Simulation summary

reaction Ru(cymene)(tmm)* → Ru(CH2C(CH)CH2)(cymene)* + H* on Ru(0001) precovered with 5.0 H per nm², 1.59 nm² cell, cymene: p-cymene, tmm: trimethylenemethane by rev-vdW-DF2 (remark: this method missed its lab check on clean surfaces' barriers; the search may have missed a lower arrangement of the layer; the clean surface's value is doubtful) => ΔΔE_TS (covered − clean, each vs. gas phase) 0.27 eV
rearranged OH-bearing amorphous InGaZnO$_{4}$ surface at an adsorbed HCl coverage of 5.2 nm⁻², removal of one surface atom as ZnCl2(g), 1.16 nm² surface cell by rev-vdW-DF2//r2SCAN+rVV10 (remark: not checked against measurements; a rebuilt layer, which a real surface needn't reach; an upper bound; one patch of a glass that a learned potential made) => minimum removal energy over the sites sampled, any ligands coming from the surface 2.24 eV
a-SiO$_{2}$ (4.1 OH/nm²), reaction O-H* + Ru(EtCp)2 → O-Ru(EtCp)* + EtCpH (Ru(EtCp)2 = bis(ethylcyclopentadienyl)ruthenium) at a full inhibitor layer of butylphosphonic acid (bound by BuPO3H2 + OH* → PC4H10O3* + H2O; 3.4 per nm²), 1.45 nm² supercell by ωB97M-V//r2SCAN+rVV10 (remark: not checked against measurements; from a constrained structure, not a true saddle; one patch of a glass that a learned potential made; the slab has a lower form) => transition-state level, with the zero of energy at the separated reactants 6.88 eV, activation barrier from the adsorbed state 7.85 eV
free-standing (100) slab of tetragonal (P42/nmc) HfO$_{2}$ with 8 cation layers, indexed in a 3.6 × 3.6 × 5.2 Å basis, double-sided HCl adsorption, 1 per side per 37 Å² cell by PBEsol on r2SCAN+rVV10 geometries (remark: not checked against measurements) => surface energy (mean of both faces, relative to the crystal and free HCl at 0 K) 0.51 J/m2, ΔE vs. bulk m-phase (P21/c) and free HCl at 0 K 281.0 meV per cation, relative energy of the parent bulk polymorph, referenced to bulk monoclinic P21/c 134.8 meV per cation
adsorbate-free Mo(110), W atom (in ClW; bonded to Cl, and to 4 Mo of the surface) of reacted WCl5 (split into ClW (on Mo) and 4 × Cl (on Mo)), θ = 0.89 nm⁻² by PBEsol ΔSCF on r2SCAN+rVV10 geometries (remark: its lab check passed, but had no case like this; its calibration, in a metal, may not carry over; other products may be lower; less sure for a transition metal in a compound) => W 4f7/2 BE (vs. E$_{F}$, one-point calibration to experiment) 30.97 eV